DFT results

Q: What does HSE06@PBE give for W<sub>2</sub>MoS<sub>6</sub> (Cm)?
A: The theoretical VBM–CBM gap is 1.36 eV.

Task: estimate the r²SCAN+rVV10 result for the (110) surface of ScInN2 (P4/mmm) (9.1 Å film).
Answer: theoretical VBM–CBM gap 0.39 eV

Task: estimate the HSE06@PBE result for the HfSnO<sub>4</sub>(1 0 0) surface (Cmmm) (13.7 Å slab).
Answer: theoretical VBM–CBM gap 2.98 eV

Q: What does HSE06+D3(BJ) give for the (10-10) surface of K2Pb2Si2O7 (P-3) (5.0 Å film)?
A: The theoretical VBM–CBM gap is 4.32 eV.

Q: What does PBE give for a (100)-oriented slab of InBi (thickness: approx. 10 Å)?
A: The theoretical VBM–CBM gap is 0.00 eV.

Q: What does PBEsol give for the ZrVSe<sub>4</sub>(0 1 0) surface (Pc) (6.3 Å slab)?
A: The theoretical VBM–CBM gap is 0.00 eV.

Task: estimate the r2SCAN result for CeNi2SiGe (I4mm).
Answer: theoretical VBM–CBM gap 0.00 eV

Q: What does HSE06@PBE give for the monoclinic LaBO<sub>3</sub>(0 1 0) surface (10.3 Å slab)?
A: The theoretical VBM–CBM gap is 6.35 eV.